DFT results

| formula | space group | system | functional | remark | isotropic ⁷³Ge hyperfine coupling a [MHz] | axial ⁷³Ge hyperfine coupling b (A∥ = a + 2b) [MHz] |
|---|---|---|---|---|---|---|
| rutile GeO2 | P42/mnm | As on Ge's site next to N on O's site, charge +1, spin 1/2, about Cs symmetry, nucleus: Ge with 5 O at 1.85 to 1.94 Å and 1 N at 1.93 Å, 1.93 Å from the atom with the most spin | PBEsol on HSE06 geometries | the isotropic part lacks core polarization | 15.5 | 0.34 |
| zinc-blende SiGe | F-43m | Y on Si's site, an ordered alloy, charge 0, spin 1/2, about Cs symmetry, nucleus: Ge with 4 Si at 2.40 to 2.42 Å, 3.24 Å from the atom with the most spin | DD-PBE0 on HSE06 geometries | sensitive to the k-mesh; rough, as it's sensitive to the k-mesh; the isotropic part lacks core polarization | -9.41 | -0.83 |
| diamond-cubic germanium | #227 | Mn interstitial defect (Mn$_{\mathrm{i}}$), at the measured lattice, charge +1, spin 2, about C3v symmetry, nucleus: Ge with 4 Ge at 2.45 to 2.51 Å and 1 Mn at 2.86 Å, 2.86 Å from the atom with the most spin, mean of 3 alike | r2SCAN on HSE06 geometries | the isotropic part lacks core polarization | -3.17 | -0.69 |